- CsInTe2 [C2/c, No. 15]: PBE0 theoretical band gap 2.9 eV [measured: CsInTe2 (I4/mcm): band gap 2.16 eV]